Q: What does PBEsol give for the (10-10) face of hexagonal Au3Ag3Al2 [P-62m] (18.8 Å film)?
A: The surface energy is 1.22 J/m².

Q: What does HSEsol give for the (100) face of tetragonal MgNb2Ir2 [P4/mbm] (11.5 Å film) (remark: doubtful: it includes the strain energy of another functional's geometry)?
A: The surface energy is 2.88 J/m².

Task: estimate the PBEsol result for the (11-20) face of trigonal ScIn2N3 [P3m1] (5.2 Å film).
Answer: surface energy 1.56 J/m²

Task: estimate the r²SCAN+rVV10 result for the (110) face of tetragonal Sc3RhNi2 [P4/mmm] (4.4 Å film).
Answer: surface energy 1.63 J/m²

Task: estimate the r²SCAN result for the (110) face of tetragonal Ru4CoAl5 [P4/mmm] (8.3 Å film).
Answer: surface energy 2.44 J/m²

Task: estimate the r²SCAN+SOC result for the (10-10) face of rhombohedral Ti3Mo3Al2 [R32] (10.2 Å film) (remark: doubtful: it includes the strain energy of another functional's geometry).
Answer: surface energy 2.32 J/m²

Q: What does LDA give for the (110) surface of Sc5In4Ga [P4/mmm] (9.0 Å film) (remark: doubtful: it includes the strain energy of another functional's geometry)?
A: The surface energy is 1.31 J/m².

Task: estimate the LDA result for the (100) face of alpha-tellurium dioxide (7.3 Å film) (remark: doubtful: it includes the strain energy of another functional's geometry).
Answer: surface energy 0.59 J/m²

Q: What does HSE12 give for the (100) face of tetragonal CaPd2In7 [I4/mmm] (6.9 Å film) (remark: doubtful: it includes the strain energy of another functional's geometry)?
A: The surface energy is 0.78 J/m².

Q: What does r²SCAN+rVV10 give for the (110) face of tetragonal TiNi4 [I4/m] (11.9 Å film)?
A: The surface energy is 3.01 J/m².

Task: estimate the PBEsol result for the (010) face of monoclinic LaAuS2 [C2/m] (11.5 Å film).
Answer: surface energy 0.52 J/m²

Task: estimate the SCAN+rVV10 result for the (010) surface of MgHgS2 [Cm] (10.3 Å film) (remark: doubtful: it includes the strain energy of another functional's geometry).
Answer: surface energy 0.54 J/m²

Task: estimate the HSE06 result for the (110) surface of MnPtCuAl [F-43m] (6.4 Å film) (remark: doubtful: it includes the strain energy of another functional's geometry).
Answer: surface energy 1.33 J/m²

Q: What does HSE06 give for the (110) surface of MnRhTe [F-43m] (4.3 Å film) (remark: doubtful: it includes the strain energy of another functional's geometry)?
A: The surface energy is 0.93 J/m².

Q: What does PBEsol give for the (110) face of tetragonal Nb5W3 [P4/mmm] (4.5 Å film)?
A: The surface energy is 2.81 J/m².

Q: What does MACE-MPA-0 (machine-learned potential) give for the (110) surface of YZr4Ru5 [P4/mmm] (6.9 Å film)?
A: The surface energy is 1.80 J/m².

Task: estimate the SevenNet-l3i5 (machine-learned potential) result for the (11-20) face of hexagonal LaZnSi [P63/mmc] (8.3 Å film).
Answer: surface energy 1.05 J/m²

Task: estimate the mBEEF result for the (11-20) face of rhombohedral palladium monotelluride [R3m] (22.1 Å film) (remark: doubtful: it includes the strain energy of another functional's geometry).
Answer: surface energy 0.38 J/m²

Q: What does r²SCAN+D3(BJ)-ATM+SOC give for the (10-10) surface of BaIrGa2 [P63/mmc] (3.7 Å film)?
A: The surface energy is 1.17 J/m².

Task: estimate the r²SCAN+D3(BJ)-ATM result for the (001) surface of Ag2ClF2 [Fddd] (9.5 Å film).
Answer: surface energy 0.36 J/m²

Q: What does PBEsol give for the (100) surface of Sc4FeRh3 [I4/mmm] (6.7 Å film)?
A: The surface energy is 1.95 J/m².

Task: estimate the PET-OMat-S (machine-learned potential) result for the (10-10) face of hexagonal Nb2NiAl3 [P63/mmc] (8.9 Å film).
Answer: surface energy 1.95 J/m²

Q: What does PET-OMat-S (machine-learned potential) give for the (010) surface of Lu2S2Te [Immm] (10.4 Å film)?
A: The surface energy is 0.34 J/m².

Q: What does SG4 give for the (110) face of monoclinic Nb4Ru5Ni [C2/m] (8.0 Å film) (remark: doubtful: it includes the strain energy of another functional's geometry)?
A: The surface energy is 3.01 J/m².

Task: estimate the HSE06 result for the (10-10) face of rhombohedral Mg2Au4CuSn [R-3m] (5.3 Å film) (remark: doubtful: it includes the strain energy of another functional's geometry).
Answer: surface energy 0.77 J/m²

Q: What does r²SCAN+SOC give for the (001) surface of V4Pd5 [I4/mmm] (5.5 Å film) (remark: doubtful: it includes the strain energy of another functional's geometry)?
A: The surface energy is 2.01 J/m².

Task: estimate the HSE12s result for the (110) surface of Ta5Cu [C2/m] (9.6 Å film) (remark: doubtful: it includes the strain energy of another functional's geometry).
Answer: surface energy 2.86 J/m²

Task: estimate the HSE06 result for the (0001) face of hexagonal Mg3Zr4 [P63/m] (9.9 Å film) (remark: doubtful: it includes the strain energy of another functional's geometry).
Answer: surface energy 1.34 J/m²

Q: What does r²SCAN give for the (100) face of orthorhombic CoNi5 [Cmmm] (10.4 Å film)?
A: The surface energy is 2.50 J/m².

Task: estimate the PBEsol result for the (100) face of orthorhombic NbRh5 [Cmmm] (7.7 Å film).
Answer: surface energy 2.96 J/m²

Task: estimate the HSEsol result for the (11-20) face of hexagonal TiZnGa [P-6m2] (12.5 Å film) (remark: doubtful: it includes the strain energy of another functional's geometry).
Answer: surface energy 1.68 J/m²

Q: What does vdW-DF3-opt2 give for the (110) face of zircon-type scandium vanadate (7.2 Å film) (remark: doubtful: it includes the strain energy of another functional's geometry)?
A: The surface energy is 0.95 J/m².